Q: What does DFT (r2SCAN) give for (111) cleavage with O occupying interstitial sites on the fracture plane in cubic copper in #225 (4.52 O per nm² or 1 per 4 primitive cells of the plane, neutral cell, cut between atomic planes 2.06 Å apart)?
A: The rigid separation energy (at a rigid opening of 2.2 Å) is 1.955 J/m² and the rigid separation energy (rigidly separated, far apart) is 2.140 J/m².

Task: estimate the CCSD(T)//ωB97X-D3(BJ) result for gaseous S(OMe)2 (name: dimethoxosulfur) (remark: not checked against measurements).
Answer: vertical ionization energy 8.77 eV, adiabatic ionization energy 8.21 eV and adiabatic electron affinity 0.07 eV